Simulation summary

amorphous InGaZnO4 (cooled at 3 K/ps), In atom (bonded to 5 O at 2.06 to 2.45 Å), defect-free, quenched sample 4 / r2SCAN with semicore states (remark: such values missed their lab check, which had only other elements; a learned potential made the glass) / nuclear quadrupole interaction constant C_Q(¹¹⁵In): 310 MHz